Simulation summary

We ran HSE06 on FeCo3Si2 (C2/m) (C2/m order with 41% unlike pairs) and found that its magnetic moment is 0.93 μB per atom.

When Sr4Ca4Mg3Ag (P1) (at 4 GPa) is calculated with vdW-DF-C09 (remark: doubtful: the cells may differ in a second way, such as a distortion that only some of them made, so their differences needn't come from the stated change), the density of states within about 0.4 eV of the Fermi level is 0.919 states/eV per atom.

We ran LDA on rhombohedral As4Te3 (R-3m, No. 166) and found that its volume is 25.2 Å³ per atom.

When Ta3V2CN4 (P3m1) is calculated with PBEsol+DMFT, the calculated band gap is 0.00 eV.

When FeCuBi2O6 (R3) is calculated with LDA+U (remark: not the ground state; doubtful), the magnetic moment is 0.30 μB per atom.

We ran optB88-vdW on SrGaAlSe4 (P4/nbm) and found that its calculated smallest direct gap is 2.045 eV.

When LiTiPtGa (P4/nmm) is calculated with r2SCAN, the volume is 15.1 Å³ per atom.

When Sn7S2Se2Te3 (R-3m) (-2.4% biaxial strain in the (0001) plane) is calculated with r2SCAN, the strain normal to the (0001) plane is 2.680 %.